Relaxed structures from a DFT study of these cases:
- Si on N's site with added H near the interface of Si3N4 on the polar faces of GaN
- Si on N's site near the interface of Si3N4 on the polar faces of GaN

They can include metastable forms and reference structures, such as a clean host or a free molecule. Learned potentials proposed many of the starting structures, and made any amorphous part.

A periodic cell (Ga75H21N145Si51, charge +3), relaxed in r2SCAN:
292
Lattice="11.4786 0 0 -0.4415 11.4701 0 -0.2932 -0.2245 23.9293" pbc="T T T"
H 7.234 10.318 0.02
N 10.155 1.22 0.443
N 0.023 6.614 0.544
N 9.176 4.385 0.674
N 6.986 1.951 0.811
N 3.831 2.7 0.834
N 0.758 3.547 0.829
N 6.117 4.968 0.752
N 2.156 8.848 0.822
N 10.526 9.62 0.787
N 4.296 11.082 0.782
N 1.677 0.416 0.86
N 3.049 5.76 0.871
N 8.289 7.34 0.928
N 5.246 8.072 0.882
N 7.411 10.399 1.011
Ga 8.736 2.478 1.225
Ga 0.392 1.666 1.343
Ga 1.78 7.019 1.33
Ga 10.123 7.818 1.317
Ga 9.223 10.964 1.296
Ga 6.516 0.26 1.439
Ga 3.369 0.889 1.441
Ga 5.679 3.158 1.383
Ga 2.574 4.065 1.443
Ga 10.941 4.85 1.385
Ga 7.832 5.533 1.422
Ga 4.748 6.25 1.385
Ga 0.83 10.165 1.368
Ga 6.979 8.612 1.526
Ga 3.902 9.332 1.479
N 0.346 1.71 3.341
N 8.791 2.468 3.269
N 10.958 4.788 3.315
N 1.697 7.079 3.339
N 10.087 7.813 3.32
N 9.212 10.911 3.307
N 6.526 0.171 3.408
N 3.46 0.923 3.408
N 5.639 3.23 3.358
N 2.562 3.981 3.397
N 7.856 5.503 3.353
N 4.808 6.302 3.371
N 6.976 8.606 3.447
N 3.887 9.35 3.413
N 0.794 10.1 3.371
Ga 7.003 1.973 3.932
Ga 9.2 4.231 3.941
Ga 3.022 5.782 3.942
Ga -0.037 6.546 3.925
Ga 8.293 7.292 3.919
Ga 10.515 9.623 3.931
Ga 1.672 0.427 3.972
Ga 10.086 1.21 3.986
Ga 3.889 2.709 4.004
Ga 0.802 3.475 3.967
Ga 6.077 4.996 3.98
Ga 5.205 8.067 4.03
Ga 2.106 8.848 4.009
Ga 7.45 10.411 3.994
Ga 4.336 11.141 4.044
N 7.002 1.958 5.924
N 0.816 3.465 5.937
N 9.207 4.236 5.915
N 6.08 4.992 5.934
N 3.014 5.783 5.932
N -0.042 6.497 5.901
N 8.258 7.278 5.887
N 1.674 0.411 5.98
N 10.097 1.178 5.982
N 3.885 2.712 5.967
N 5.201 8.083 5.984
N 2.098 8.866 5.992
N 10.508 9.569 5.992
N 7.474 10.392 5.983
N 4.343 11.139 6.003
Ga 10.051 7.724 6.267
Ga 10.976 4.715 6.534
Ga 7.843 5.479 6.496
Ga 1.716 7.062 6.541
Ga 6.975 8.61 6.524
Ga 6.56 0.188 6.59
Ga 3.443 0.941 6.606
Ga 0.385 1.703 6.617
Ga 8.752 2.455 6.565
Ga 5.655 3.203 6.56
Ga 2.576 3.999 6.573
Ga 4.776 6.278 6.56
Ga 3.875 9.364 6.595
Ga 0.784 10.131 6.637
Ga 9.227 10.883 6.633
N 7.801 5.441 8.449
N 8.75 2.484 8.528
N 5.649 3.184 8.521
N 10.997 4.665 8.505
N 4.804 6.291 8.526
N 1.732 7.104 8.509
N 6.97 8.647 8.493
N 3.836 9.374 8.547
N 6.584 0.165 8.566
N 3.466 0.96 8.572
N 0.409 1.71 8.605
N 2.584 4.021 8.551
Ga 10.104 8.027 8.723
N 0.725 10.214 8.715
N 9.336 10.915 8.692
Ga 9.19 4.27 9.125
Ga 5.152 8.104 9.136
Ga 10.099 1.312 9.232
Ga 6.991 1.962 9.192
Ga 3.902 2.737 9.221
Ga 6.055 4.93 9.157
Ga 3.07 5.78 9.197
Ga 0.22 6.245 9.192
Ga 7.897 7.152 9.155
Ga 7.479 10.405 9.236
Ga 4.338 11.145 9.186
Ga 1.766 0.51 9.331
Ga 0.881 3.444 9.263
Ga 2.102 8.885 9.27
Si 10.638 10.017 9.535
N 9.201 4.374 11.036
N -0.059 6.666 11.012
N 8.368 7.415 10.968
N 6.149 5.007 11.097
N 3.01 5.832 11.131
N 5.257 8.072 11.059
N 4.29 11.117 11.117
N 10.072 1.305 11.16
N 6.999 1.987 11.153
N 3.908 2.79 11.169
N 0.837 3.562 11.245
N 2.151 8.871 11.201
N 7.458 10.431 11.182
N 1.748 0.485 11.295
N 10.599 9.917 11.336
Ga 6.479 0.19 11.736
Ga 8.762 2.606 11.718
Ga 10.947 4.872 11.687
Ga 7.879 5.626 11.736
Ga 4.808 6.275 11.717
Ga 10.121 7.994 11.7
Ga 6.992 8.641 11.712
Ga 5.675 3.236 11.805
Ga 1.71 7.091 11.837
Ga 3.954 9.315 11.78
Ga 3.523 1.008 11.896
Ga 0.363 1.75 11.898
Ga 2.619 4.078 11.946
Ga 9.1 11.114 11.979
Ga 1.015 10.185 12.102
H 0.211 1.525 13.42
H 3.757 1.142 13.463
N 6.121 0.027 13.557
N 8.95 2.99 13.555
N 10.807 5.238 13.582
N 8.109 5.816 13.617
N 5.031 6.119 13.595
N 10.015 7.867 13.575
N 6.996 8.294 13.566
N 1.41 7.161 13.726
N 4.078 8.705 13.738
N 2.964 4.306 13.797
N 9.049 0.02 13.948
N 5.595 3.156 13.864
H -0.001 4.572 14.022
N 1.591 9.844 13.973
H 6.565 3.405 14.095
Si 9.163 4.606 14.099
Si 8.42 7.463 14.142
H 4.285 9.634 14.142
Si 5.509 7.624 14.201
Si -0.206 6.876 14.264
Si 4.569 4.668 14.369
H 0.458 2.677 14.457
Si 2.405 8.356 14.497
H 9.351 11.003 14.518
Si 5.612 1.352 14.604
Si 6.973 11.203 14.638
Si 8.846 1.759 14.734
N 0.556 3.439 15.13
N 7.274 1.4 15.289
Si 2.185 3.926 15.271
Si 0.903 10.622 15.271
N 1.525 0.828 15.501
N 10.676 10.66 15.674
N 3.382 2.753 15.834
N 9.216 4.355 15.754
N 8.489 7.892 15.835
N 4.666 0.469 15.9
N 10.117 1.862 15.906
N 5.71 7.664 15.899
N 6.6 10.185 15.922
N -0.381 6.816 15.998
N 4.721 4.847 16.088
Si 10.632 3.483 16.179
N 2.819 8.053 16.162
Si -0.094 0.819 16.296
Si 3.028 1.194 16.278
H 9.05 5.127 16.389
N 1.963 5.279 16.386
Si 7.053 8.604 16.448
Si 9.812 7.602 16.901
Si 4.39 7.935 16.906
N 1.294 10.032 16.892
Si 5.279 10.874 16.93
Si 4.548 3.352 16.986
H 6.447 2.086 17.085
Si 3.453 5.404 17.207
Si 0.511 5.77 17.152
Si -0.361 10.206 17.304
N 4.255 9.584 17.524
N 11.091 4.226 17.613
Si 2.518 9.177 17.613
N 5.699 2.368 17.723
H 6.816 6.045 17.828
N 2.596 1.362 17.919
N 10.305 8.925 17.94
N -0.137 0.324 18.003
N 9.401 6.439 18.073
N 4.073 6.707 18.099
N 6.857 0.124 18.172
N 3.495 4.008 18.191
N 7.096 8.771 18.151
H 2.068 0.612 18.34
N 0.608 6.762 18.58
H 8.727 2.151 18.703
Si 7.931 5.991 18.788
Si 2.677 2.734 18.936
Si 7.378 10.365 18.887
N 9.655 2.211 19.113
Si 10.07 3.89 19.055
Si 5.91 1.274 19.158
N 8.363 4.428 19.331
N 2.114 8.853 19.335
Si 10.364 0.688 19.419
Si 10.57 6.516 19.367
N 8.985 10.676 19.501
Si 6.507 8.123 19.72
Si 10.113 9.298 19.651
Si 4.282 6.277 19.83
Si 1.61 7.27 19.942
N 4.983 -0.077 19.952
N 1.306 3.026 19.965
N 3.828 2.289 20.105
N 10.938 4.984 20.074
N 5.43 4.899 20.168
N 7.501 6.856 20.242
N 2.568 5.861 20.266
N 9.898 7.769 20.314
N 4.899 7.922 20.272
N 6.647 9.75 20.319
N 6.41 2.471 20.37
Si 7.118 4.039 20.428
N 2.147 0.316 20.498
Si 1.135 4.654 20.61
N -0.024 9.884 20.602
Si 1.72 10.062 20.586
Si 3.78 0.732 20.791
Si 4.901 3.361 20.752
Si 4.784 9.727 20.806
Si 1.135 1.591 21.046
N 10.993 0.931 21.131
H -0.383 10.699 21.118
Si 8.694 7.367 21.468
H 0.164 8.23 21.524
N 0.705 7.364 21.562
N 3.138 9.868 21.681
Si 7.263 10.084 21.919
N 8.365 0.277 22.141
N 7.36 4.301 22.17
N 0.778 4.821 22.323
N 8.207 8.736 22.334
H 7.555 0.83 22.447
N 4.51 3.631 22.409
N 9.545 6.019 22.362
N 5.533 10.136 22.412
N 4.079 0.931 22.471
Si 9.803 1.251 22.479
N 1.674 2.286 22.536
N 10.119 3.024 22.515
H 5.487 6.123 22.566
Si -0.166 6.227 22.632
Si 8.966 4.386 22.821
Si 5.779 4.72 22.924
Si 3.425 2.396 23.036
Si 0.38 3.339 23.029
Si 4.05 10.818 22.952
H 1.923 8.633 23.729
H 10.158 9.379 23.694
H 7.946 7.277 23.844
H 4.985 7.909 23.791

A periodic cell (Ga75H21N145Si51, net moment 1 μB), relaxed in r2SCAN:
292
Lattice="11.4786 0 0 -0.4415 11.4701 0 -0.2932 -0.2245 23.9293" pbc="T T T"
H 7.198 10.343 0.005
N 10.156 1.23 0.436
N 0.027 6.621 0.531
N 9.177 4.392 0.668
N 1.682 0.43 0.827
N 6.987 1.957 0.798
N 3.834 2.706 0.837
N 0.76 3.554 0.826
N 6.119 4.971 0.752
N 3.053 5.764 0.841
N 2.161 8.854 0.807
N 10.529 9.634 0.765
N 4.298 11.087 0.784
N 8.286 7.348 0.907
N 5.242 8.074 0.875
N 7.403 10.41 0.991
Ga 8.732 2.49 1.251
Ga 1.787 7.025 1.338
Ga 10.122 7.833 1.317
Ga 9.218 10.972 1.295
Ga 0.398 1.67 1.358
Ga 5.685 3.163 1.405
Ga 10.942 4.857 1.395
Ga 7.835 5.544 1.43
Ga 4.743 6.254 1.402
Ga 0.838 10.178 1.363
Ga 6.519 0.271 1.462
Ga 3.364 0.895 1.457
Ga 2.578 4.079 1.457
Ga 6.976 8.621 1.52
Ga 3.901 9.335 1.493
N 0.35 1.723 3.339
N 8.792 2.489 3.272
N 10.959 4.8 3.306
N 7.859 5.515 3.34
N 1.703 7.087 3.319
N 10.092 7.831 3.281
N 0.812 10.115 3.336
N 9.203 10.938 3.274
N 6.526 0.187 3.414
N 3.463 0.935 3.409
N 5.644 3.243 3.364
N 2.564 3.992 3.398
N 4.808 6.308 3.37
N 6.971 8.622 3.423
N 3.888 9.358 3.413
Ga -0.039 6.568 3.943
Ga 8.3 7.312 3.928
Ga 10.521 9.65 3.916
Ga 1.673 0.432 3.996
Ga 10.086 1.223 4.001
Ga 7.007 1.987 3.966
Ga 3.892 2.723 4.026
Ga 0.8 3.493 3.992
Ga 9.206 4.257 3.971
Ga 6.089 5.014 4.006
Ga 3.019 5.797 3.977
Ga 5.211 8.076 4.048
Ga 2.1 8.853 4.025
Ga 7.454 10.416 4.01
Ga 4.336 11.146 4.064
N 8.246 7.302 5.839
N 7.008 1.973 5.937
N 0.815 3.486 5.946
N 9.215 4.266 5.926
N 6.094 5.008 5.944
N 3.017 5.791 5.938
N -0.042 6.523 5.864
N 10.515 9.65 5.866
N 1.679 0.428 5.98
N 10.092 1.205 5.978
N 3.894 2.723 5.976
N 5.193 8.09 5.981
N 2.09 8.87 5.989
N 7.47 10.401 5.979
N 4.343 11.145 6.01
Ga 10.045 7.799 6.345
Ga 7.863 5.533 6.543
Ga 6.565 0.194 6.61
Ga 3.443 0.949 6.626
Ga 0.385 1.722 6.637
Ga 8.763 2.49 6.593
Ga 5.666 3.225 6.589
Ga 2.577 4.011 6.6
Ga 10.987 4.77 6.587
Ga 4.778 6.287 6.594
Ga 1.695 7.063 6.596
Ga 6.979 8.608 6.567
Ga 3.863 9.361 6.62
Ga 0.756 10.131 6.641
Ga 9.238 10.885 6.636
N 8.759 2.528 8.546
N 5.663 3.203 8.542
N 11.042 4.687 8.539
N 7.819 5.5 8.48
N 4.827 6.275 8.544
N 1.856 7.051 8.534
N 6.834 8.678 8.508
N 6.579 0.186 8.575
N 3.467 0.962 8.584
N 0.419 1.723 8.614
N 2.605 4.002 8.566
Ga 10.127 7.977 8.597
N 3.8 9.382 8.561
N 0.718 10.228 8.697
N 9.316 10.972 8.671
Ga 9.224 4.343 9.131
Ga 8.057 7.316 9.118
Ga 5.127 8.098 9.148
Ga 10.103 1.326 9.228
Ga 7.008 1.977 9.195
Ga 3.915 2.736 9.226
Ga 6.113 4.969 9.165
Ga 3.087 5.767 9.213
Ga 0.136 6.448 9.181
Ga 7.475 10.379 9.205
Ga 4.333 11.134 9.182
Ga 1.751 0.495 9.326
Ga 0.874 3.481 9.265
Ga 2.061 8.846 9.252
Si 10.581 9.925 9.44
N 9.212 4.362 11.06
N 6.151 4.98 11.119
N 0.008 6.585 11.121
N 8.297 7.373 11.051
N 5.23 8.055 11.085
N 4.286 11.097 11.123
N 10.074 1.289 11.166
N 7.004 1.967 11.166
N 3.913 2.76 11.185
N 3.036 5.795 11.16
N 2.135 8.838 11.206
N 7.447 10.405 11.171
N 1.75 0.456 11.313
N 0.85 3.519 11.267
N 10.578 9.862 11.288
Ga 10.111 7.903 11.626
Ga 6.486 0.161 11.718
Ga 8.773 2.599 11.714
Ga 10.976 4.85 11.697
Ga 7.876 5.623 11.739
Ga 4.818 6.253 11.72
Ga 6.983 8.606 11.718
Ga 5.682 3.222 11.793
Ga 3.928 9.289 11.767
Ga 3.526 0.981 11.884
Ga 0.364 1.725 11.897
Ga 2.621 4.054 11.94
Ga 1.713 7.04 11.857
Ga 9.109 11.064 11.918
Ga 0.968 10.136 12.056
H 0.198 1.513 13.427
N 6.11 -0.015 13.547
H 3.849 1.15 13.475
N 8.935 2.972 13.569
N 10.789 5.208 13.619
N 5.025 6.107 13.615
N 10.01 7.846 13.562
N 6.982 8.304 13.603
N 8.087 5.797 13.653
N 2.961 4.278 13.811
N 1.419 7.132 13.768
N 4.065 8.685 13.76
N 9.031 0.005 13.943
N 5.588 3.141 13.872
N 1.582 9.823 13.977
H 6.559 3.381 14.103
H -0.019 4.553 14.053
Si 9.146 4.591 14.11
Si 8.419 7.45 14.127
H 4.273 9.623 14.141
Si -0.218 6.86 14.248
Si 5.504 7.615 14.208
Si 4.568 4.652 14.365
H 0.448 2.663 14.459
Si 2.396 8.338 14.503
H 9.33 10.981 14.495
Si 5.573 1.319 14.561
Si 6.96 11.178 14.625
Si 8.824 1.73 14.724
N 0.555 3.399 15.162
N 7.245 1.374 15.278
Si 2.18 3.905 15.275
Si 0.899 10.602 15.267
N 1.521 0.809 15.509
N 10.674 10.644 15.684
N 9.197 4.328 15.774
N 8.489 7.886 15.839
N 4.651 0.445 15.905
N 10.094 1.838 15.915
N 3.371 2.733 15.852
N 5.704 7.647 15.918
N 6.593 10.175 15.932
N -0.386 6.805 16.005
N 4.717 4.828 16.096
Si 10.615 3.46 16.182
N 2.813 8.043 16.188
Si -0.104 0.807 16.286
Si 3.022 1.172 16.285
H 9.053 5.118 16.389
N 1.959 5.257 16.399
Si 7.051 8.591 16.439
Si 9.81 7.594 16.894
Si 4.387 7.926 16.916
N 1.295 10.031 16.906
Si 5.275 10.862 16.923
Si 4.542 3.335 16.985
H 6.421 2.049 17.06
Si 0.504 5.761 17.145
Si 3.453 5.39 17.208
Si -0.359 10.2 17.307
N 4.257 9.575 17.544
N 11.081 4.214 17.616
Si 2.518 9.168 17.612
N 5.697 2.349 17.719
H 6.814 6.04 17.831
N 2.594 1.345 17.93
N 10.308 8.917 17.946
N -0.142 0.318 18.008
N 9.398 6.437 18.08
N 4.072 6.691 18.108
N 6.861 0.116 18.176
N 3.498 3.995 18.2
N 7.098 8.762 18.153
H 2.052 0.603 18.346
N 0.608 6.749 18.584
H 8.741 2.138 18.662
Si 7.929 5.987 18.788
Si 2.672 2.724 18.936
Si 7.378 10.355 18.883
N 9.647 2.204 19.12
Si 10.065 3.884 19.051
Si 5.918 1.267 19.152
N 8.357 4.422 19.33
N 2.112 8.844 19.342
Si 10.364 0.682 19.422
Si 10.569 6.51 19.366
N 8.983 10.668 19.507
Si 10.113 9.292 19.65
Si 6.506 8.119 19.718
Si 4.28 6.27 19.829
Si 1.607 7.261 19.942
N 4.981 -0.074 19.953
N 1.296 3.019 19.961
N 3.813 2.291 20.12
N 10.931 4.977 20.073
N 5.429 4.893 20.166
N 7.5 6.852 20.243
N 2.567 5.853 20.27
N 9.901 7.764 20.316
N 4.899 7.917 20.276
N 6.643 9.747 20.318
N 6.403 2.468 20.366
Si 7.115 4.034 20.43
N 2.146 0.31 20.508
Si 1.126 4.646 20.609
N -0.025 9.881 20.606
Si 1.721 10.056 20.59
Si 3.779 0.732 20.797
Si 4.896 3.358 20.753
Si 4.784 9.73 20.806
N 10.992 0.928 21.134
Si 1.133 1.589 21.051
H -0.384 10.697 21.118
Si 8.696 7.362 21.466
H 0.166 8.225 21.522
N 0.706 7.359 21.56
N 3.141 9.868 21.682
Si 7.264 10.085 21.917
N 8.365 0.278 22.142
N 7.36 4.296 22.167
N 0.774 4.82 22.317
N 8.209 8.736 22.317
N 4.513 3.628 22.409
N 9.545 6.015 22.355
N 5.533 10.141 22.406
H 7.565 0.815 22.499
N 4.081 0.931 22.473
Si 9.804 1.253 22.496
N 1.678 2.292 22.531
N 10.122 3.026 22.508
H 5.492 6.114 22.557
Si -0.164 6.227 22.641
Si 8.967 4.385 22.825
Si 5.78 4.715 22.934
Si 3.427 2.396 23.045
Si 0.382 3.341 23.035
Si 4.053 10.821 22.963
H 1.938 8.634 23.715
H 10.163 9.397 23.673
H 7.938 7.277 23.825
H 4.969 7.904 23.784

A periodic cell (Ga75H21N145Si51, charge +1), relaxed in r2SCAN:
292
Lattice="11.4786 0 0 -0.4415 11.4701 0 -0.2932 -0.2245 23.9293" pbc="T T T"
H 7.236 10.341 0.016
N 10.153 1.219 0.447
N 0.021 6.613 0.54
N 9.174 4.383 0.672
N 6.984 1.95 0.803
N 3.829 2.697 0.837
N 0.756 3.544 0.829
N 6.114 4.964 0.752
N 2.149 8.848 0.824
N 10.523 9.621 0.788
N 4.293 11.081 0.784
N 1.673 0.414 0.851
N 3.046 5.757 0.852
N 8.283 7.34 0.919
N 5.237 8.07 0.876
N 7.409 10.404 1.008
Ga 8.731 2.479 1.245
Ga 1.779 7.017 1.342
Ga 10.118 7.82 1.329
Ga 9.222 10.963 1.317
Ga 0.392 1.663 1.36
Ga 5.679 3.156 1.398
Ga 10.939 4.848 1.394
Ga 7.829 5.533 1.427
Ga 4.74 6.248 1.394
Ga 0.825 10.166 1.387
Ga 6.514 0.262 1.455
Ga 3.361 0.887 1.455
Ga 2.573 4.068 1.454
Ga 6.971 8.615 1.52
Ga 3.895 9.33 1.489
N 0.343 1.711 3.347
N 8.789 2.472 3.275
N 10.956 4.789 3.312
N 7.852 5.5 3.343
N 1.695 7.077 3.332
N 10.081 7.812 3.309
N 9.208 10.913 3.311
N 6.521 0.176 3.413
N 3.454 0.923 3.413
N 5.637 3.23 3.361
N 2.559 3.981 3.398
N 4.803 6.299 3.367
N 6.963 8.613 3.43
N 3.877 9.352 3.413
N 0.787 10.099 3.374
Ga -0.041 6.549 3.945
Ga 8.28 7.296 3.921
Ga 1.666 0.423 3.999
Ga 10.082 1.211 4.007
Ga 7.002 1.977 3.956
Ga 3.886 2.71 4.021
Ga 0.798 3.479 3.988
Ga 9.201 4.24 3.963
Ga 6.078 5 3.996
Ga 3.017 5.784 3.966
Ga 5.197 8.067 4.038
Ga 2.096 8.844 4.028
Ga 10.508 9.616 3.961
Ga 7.445 10.41 4.01
Ga 4.33 11.139 4.06
N 8.218 7.283 5.848
N 7.004 1.967 5.933
N 0.815 3.47 5.946
N 9.212 4.252 5.923
N 6.08 4.994 5.938
N 3.014 5.78 5.932
N -0.044 6.505 5.887
N 1.667 0.409 5.99
N 10.092 1.183 5.989
N 3.887 2.711 5.974
N 5.179 8.084 5.974
N 2.086 8.865 5.995
N 10.493 9.567 5.983
N 7.465 10.399 5.983
N 4.338 11.141 6.009
Ga 10.007 7.704 6.319
Ga 7.843 5.499 6.527
Ga 6.951 8.617 6.548
Ga 6.556 0.195 6.607
Ga 3.437 0.941 6.625
Ga 0.382 1.71 6.641
Ga 8.758 2.474 6.587
Ga 5.657 3.213 6.583
Ga 2.577 4.002 6.596
Ga 10.987 4.738 6.581
Ga 4.773 6.28 6.585
Ga 1.713 7.058 6.586
Ga 3.859 9.362 6.617
Ga 0.763 10.12 6.66
Ga 9.222 10.878 6.657
N 8.76 2.532 8.54
N 5.665 3.211 8.537
N 11.044 4.705 8.533
N 7.831 5.514 8.466
N 4.835 6.283 8.536
N 1.883 7.066 8.524
N 6.812 8.709 8.491
N 6.576 0.2 8.572
N 3.464 0.966 8.583
N 0.417 1.729 8.618
N 2.606 4.007 8.562
Ga 10.129 8.007 8.64
N 3.799 9.396 8.558
N 0.703 10.22 8.715
N 9.316 10.97 8.69
Ga 9.227 4.341 9.124
Ga 0.187 6.448 9.136
Ga 7.997 7.337 9.051
Ga 5.111 8.106 9.146
Ga 10.102 1.336 9.233
Ga 7.006 1.987 9.196
Ga 3.917 2.74 9.227
Ga 6.114 4.973 9.161
Ga 3.102 5.765 9.211
Ga 7.463 10.402 9.215
Ga 4.333 11.145 9.187
Ga 1.752 0.504 9.332
Ga 0.88 3.486 9.266
Ga 2.074 8.86 9.262
Si 10.583 9.969 9.499
N 9.221 4.372 11.045
N 8.352 7.399 10.971
N 6.165 4.997 11.109
N -0.002 6.619 11.071
N 5.244 8.062 11.076
N 4.291 11.108 11.123
N 10.077 1.3 11.167
N 7.009 1.979 11.163
N 3.922 2.774 11.181
N 3.039 5.807 11.154
N 2.145 8.852 11.208
N 7.452 10.419 11.173
N 1.754 0.47 11.31
N 0.854 3.537 11.261
N 10.586 9.889 11.316
Ga 6.486 0.176 11.725
Ga 8.776 2.611 11.711
Ga 10.981 4.871 11.677
Ga 7.897 5.643 11.708
Ga 4.824 6.262 11.719
Ga 10.131 7.936 11.657
Ga 7.001 8.614 11.696
Ga 5.689 3.236 11.796
Ga 1.717 7.055 11.844
Ga 3.943 9.3 11.773
Ga 3.53 0.995 11.891
Ga 0.369 1.74 11.898
Ga 2.628 4.065 11.943
Ga 9.103 11.09 11.945
Ga 0.992 10.157 12.076
H 0.207 1.518 13.425
H 3.822 1.151 13.473
N 6.117 0.004 13.551
N 8.944 2.982 13.56
N 10.804 5.221 13.596
N 8.106 5.811 13.618
N 5.034 6.111 13.609
N 10.019 7.857 13.566
N 6.995 8.298 13.574
N 2.967 4.289 13.808
N 1.422 7.143 13.751
N 4.074 8.694 13.752
N 9.039 0.014 13.944
N 5.594 3.15 13.87
H -0.005 4.562 14.03
N 1.589 9.832 13.977
H 6.565 3.393 14.103
Si 9.159 4.602 14.092
Si 8.425 7.457 14.126
H 4.282 9.628 14.142
Si 5.513 7.62 14.198
Si -0.207 6.865 14.251
Si 4.572 4.659 14.368
H 0.454 2.67 14.455
Si 2.403 8.344 14.499
H 9.339 10.993 14.503
Si 5.589 1.335 14.576
Si 6.967 11.191 14.63
Si 8.833 1.746 14.725
N 0.558 3.414 15.149
N 7.258 1.387 15.282
Si 2.184 3.913 15.273
Si 0.902 10.609 15.269
N 1.524 0.816 15.508
N 10.675 10.651 15.681
N 3.377 2.74 15.847
N 9.208 4.346 15.754
N 8.491 7.887 15.833
N 4.659 0.454 15.903
N 10.103 1.849 15.911
N 5.71 7.656 15.906
N 6.599 10.18 15.927
N -0.382 6.809 16.001
N 4.72 4.835 16.095
Si 10.621 3.472 16.174
N 2.817 8.046 16.177
Si -0.1 0.813 16.289
Si 3.026 1.179 16.283
H 9.054 5.127 16.378
N 1.962 5.264 16.396
Si 7.055 8.596 16.44
Si 9.812 7.596 16.893
Si 4.391 7.928 16.909
N 1.295 10.03 16.902
Si 5.278 10.865 16.924
Si 4.545 3.341 16.986
H 6.43 2.061 17.069
Si 0.507 5.764 17.147
Si 3.454 5.394 17.208
Si -0.359 10.202 17.306
N 4.259 9.577 17.536
N 11.082 4.218 17.612
Si 2.52 9.168 17.611
N 5.698 2.355 17.722
H 6.814 6.04 17.827
N 2.596 1.349 17.927
N 10.307 8.918 17.942
N -0.141 0.32 18.006
N 9.399 6.437 18.075
N 4.075 6.697 18.104
N 6.86 0.117 18.175
N 3.498 3.999 18.199
N 7.098 8.763 18.151
H 2.059 0.605 18.344
N 0.607 6.752 18.583
H 8.737 2.139 18.672
Si 7.929 5.987 18.785
Si 2.674 2.726 18.936
Si 7.378 10.357 18.884
Si 10.066 3.884 19.05
N 9.648 2.204 19.119
Si 5.916 1.267 19.154
N 8.358 4.422 19.329
N 2.114 8.844 19.339
Si 10.363 0.682 19.422
Si 10.568 6.51 19.365
N 8.983 10.668 19.506
Si 10.113 9.291 19.649
Si 6.506 8.118 19.717
Si 4.281 6.27 19.829
Si 1.607 7.262 19.942
N 4.981 -0.077 19.953
N 1.299 3.019 19.963
N 3.817 2.288 20.117
N 10.932 4.977 20.073
N 5.428 4.893 20.168
N 7.5 6.851 20.241
N 2.567 5.854 20.269
N 9.898 7.763 20.316
N 4.899 7.916 20.275
N 6.644 9.745 20.318
N 6.404 2.466 20.368
Si 7.115 4.034 20.429
N 2.145 0.309 20.504
Si 1.127 4.646 20.61
N -0.025 9.878 20.603
Si 1.72 10.055 20.588
Si 3.778 0.729 20.794
Si 4.897 3.356 20.753
Si 4.783 9.726 20.806
Si 1.132 1.586 21.05
N 10.991 0.925 21.134
H -0.384 10.694 21.117
Si 8.693 7.359 21.467
H 0.163 8.222 21.525
N 0.703 7.357 21.563
N 3.138 9.864 21.681
Si 7.261 10.079 21.919
N 8.364 0.271 22.146
N 7.358 4.294 22.168
N 0.772 4.815 22.321
N 8.205 8.73 22.325
N 4.509 3.625 22.41
N 9.543 6.012 22.358
N 5.531 10.135 22.409
H 7.561 0.814 22.485
N 4.079 0.927 22.473
Si 9.802 1.245 22.494
N 1.674 2.284 22.535
N 10.119 3.018 22.515
H 5.488 6.114 22.561
Si -0.168 6.223 22.64
Si 8.964 4.38 22.825
Si 5.777 4.713 22.931
Si 3.424 2.391 23.042
Si 0.379 3.335 23.035
Si 4.05 10.815 22.96
H 1.913 8.635 23.731
H 10.158 9.386 23.696
H 7.943 7.273 23.836
H 4.968 7.903 23.785
